Computed values

When rock-salt BaTe [Fm-3m] is calculated with DFT-LDA, the computed band gap is 1.28 eV.
When BaMgTi₂O₆ [R3m, no. 160] is calculated with DFT (PBEsol), the electron effective mass is 1.46 m_e.
When ordered WS₁.₅Se₀.₅ [Pm, no. 6] is calculated with vdW-DF2, the volume is 20.8 Å³/atom.
When TaTiCo6 [P4/mmm] is calculated with DFT (PBE), the density of states within about 0.2 eV of the Fermi level is 1.119 states/eV per atom, the spin polarisation near the Fermi level is -60.51 % and the largest spin moment on one atom is 1.099 μB.